Q: What does DFT (PBEsol) give for In2ScGaN4 in P3m1 (1 + 1 superlattice)?
A: The ρ is 5.901 g/cm^3, the average distance from each atom to its closest neighbor is 2.051 Å, the length of lattice vector a is 3.431 Å, the unit-cell edge length c is 11.05 Å, the mean separation ⟨d⟩ between gallium and its 4 closest neighbors is 2.026 Å and the mean separation ⟨d⟩ between scandium and its 4 closest neighbors is 2.079 Å.

Task: estimate the DFT (PBEsol) result for Li2Ag3Au3 in P-6m2 (1 + 1 superlattice).
Answer: ρ 12.14 g/cm^3, average distance from each atom to its closest neighbor 2.778 Å, length of lattice vector a 5.590 Å, unit-cell edge length c 4.692 Å, mean separation ⟨d⟩ between silver and its 12 closest neighbors 2.823 Å and mean separation ⟨d⟩ between gold and its 12 closest neighbors 2.823 Å

Q: What does DFT (PBE) give for Al2VSbO8 in P3m1 (superlattice, 1/1 stacking)?
A: The ρ is 2.155 g/cm^3, the average distance from each atom to its closest neighbor is 1.737 Å, the length of lattice vector a is 5.786 Å, the unit-cell edge length c is 9.424 Å, the mean separation ⟨d⟩ between vanadium and its 4 closest neighbors is 1.722 Å and the mean separation ⟨d⟩ between antimony and its 4 closest neighbors is 1.853 Å.

Q: What does DFT (PBE) give for Al2GaSb3 in I-4m2?
A: The ρ is 4.484 g/cm^3, the average distance from each atom to its closest neighbor is 2.696 Å, the length of lattice vector a is 4.409 Å, the unit-cell edge length c is 18.63 Å and the mean separation ⟨d⟩ between aluminum and its 4 closest neighbors is 2.697 Å.

Task: estimate the PBE+D3(BJ) result for ordered HfSTe0.5Se0.5 in P3m1 (superlattice, 1/1 stacking).
Answer: ρ 7.268 g/cm^3, average distance from each atom to its closest neighbor 2.612 Å, length of lattice vector a 3.684 Å, unit-cell edge length c 12.20 Å, mean separation ⟨d⟩ between selenium and its 3 closest neighbors 2.673 Å and mean separation ⟨d⟩ between tellurium and its 3 closest neighbors 2.881 Å

Task: estimate the DFT-LDA result for ordered Al0.5Ga0.5As0.5Sb0.5 in Pm (superlattice, 3/3 stacking).
Answer: ρ 4.816 g/cm^3, average distance from each atom to its closest neighbor 2.488 Å, length of lattice vector a 7.170 Å, unit-cell parameter b 4.162 Å, unit-cell edge length c 20.34 Å and cell angle beta (conventional cell) 90.15 degrees

Task: estimate the DFT (PBEsol) result for ordered LaAl0.5Ga0.5O3 in P4/mmm (superlattice, 2/2 stacking).
Answer: ρ 6.997 g/cm^3, average distance from each atom to its closest neighbor 2.057 Å, length of lattice vector a 3.822 Å, unit-cell edge length c 15.29 Å, mean separation ⟨d⟩ between aluminum and its 6 closest neighbors 1.895 Å and mean separation ⟨d⟩ between gallium and its 6 closest neighbors 1.927 Å

Task: estimate the DFT (PBEsol) result for ordered Al0.5In0.5GaNAs in Pmm2 (superlattice, 1/1 stacking).
Answer: ρ 5.511 g/cm^3, average distance from each atom to its closest neighbor 2.146 Å, length of lattice vector a 3.589 Å, unit-cell parameter b 3.690 Å, unit-cell edge length c 10.45 Å and mean separation ⟨d⟩ between indium and its 2 closest neighbors 2.184 Å

Task: estimate the r2SCAN meta-GGA result for ordered In0.5Ga0.5P0.5As0.5 in P-4m2 (superlattice, 2/2 stacking).
Answer: ρ 4.987 g/cm^3, average distance from each atom to its closest neighbor 2.475 Å, length of lattice vector a 4.078 Å, unit-cell edge length c 11.63 Å, mean separation ⟨d⟩ between indium and its 4 closest neighbors 2.573 Å and mean separation ⟨d⟩ between gallium and its 4 closest neighbors 2.440 Å

Q: What does DFT-LDA give for LaGe2 (lanthanum digermanide) in P6/mmm?
A: The ρ is 6.936 g/cm^3, the average distance from each atom to its closest neighbor is 2.764 Å, the length of lattice vector a is 4.360 Å, the unit-cell edge length c is 4.133 Å and the mean separation ⟨d⟩ between lanthanum and its 12 closest neighbors is 3.257 Å.
Experiment gives LaGe2 (α-ThSi2 type, I41/amd) a density of 7.059 g/cm³ (pycnometric).

Task: estimate the DFT (PBE) result for ordered HfMo0.5W0.5N2 in P-6m2 (superlattice, 1/1 stacking).
Answer: ρ 13.18 g/cm^3, average distance from each atom to its closest neighbor 2.190 Å, length of lattice vector a 2.987 Å, unit-cell edge length c 11.29 Å, mean separation ⟨d⟩ between molybdenum and its 6 closest neighbors 2.179 Å and mean separation ⟨d⟩ between tungsten and its 6 closest neighbors 2.158 Å

Q: What does DFT (PBE) give for TiNbTa2Si8 in C222 (superlattice, 2/2 stacking)?
A: The ρ is 6.899 g/cm^3, the average distance from each atom to its closest neighbor is 2.551 Å, the length of lattice vector a is 4.807 Å, the unit-cell parameter b is 8.396 Å, the unit-cell edge length c is 17.35 Å and the mean separation ⟨d⟩ between titanium and its 14 closest neighbors is 2.860 Å.

Q: What does DFT (PBEsol) give for TiSnO4 in P-421m (superlattice, 2/2 stacking)?
A: The ρ is 5.649 g/cm^3, the average distance from each atom to its closest neighbor is 1.967 Å, the length of lattice vector a is 4.677 Å, the unit-cell edge length c is 6.198 Å, the mean separation ⟨d⟩ between titanium and its 6 closest neighbors is 1.967 Å and the mean separation ⟨d⟩ between tin and its 6 closest neighbors is 2.068 Å.

Q: What does DFT (PBEsol) give for ZrTi2VSi2Ge2 in Pmmm (superlattice, 2/2 stacking)?
A: The ρ is 5.983 g/cm^3, the average distance from each atom to its closest neighbor is 2.578 Å, the length of lattice vector a is 3.621 Å, the unit-cell parameter b is 4.440 Å, the unit-cell edge length c is 15.17 Å and the mean separation ⟨d⟩ between silicon and its 12 closest neighbors is 2.783 Å.

Q: What does DFT (PBE) give for AlGaPSb in Pm (1 + 1 superlattice)?
A: The ρ is 4.093 g/cm^3, the average distance from each atom to its closest neighbor is 2.466 Å, the length of lattice vector a is 7.170 Å, the unit-cell parameter b is 4.149 Å, the unit-cell edge length c is 7.205 Å and the cell angle beta (conventional cell) is 109.2 degrees.

Task: estimate the DFT (PBE) result for BaAsP in P6/mmm (superlattice, 2/2 stacking).
Answer: ρ 4.971 g/cm^3, average distance from each atom to its closest neighbor 2.878 Å, length of lattice vector a 4.497 Å, unit-cell edge length c 18.55 Å, mean separation ⟨d⟩ between arsenic and its 3 closest neighbors 2.596 Å and mean separation ⟨d⟩ between phosphorus and its 3 closest neighbors 2.596 Å